Calculated properties

Co3PtPd (R3m, no. 160), AFM, alternating (11-20) planes; PBEsol; total magnetic moment per atom 0.00 μ_B/atom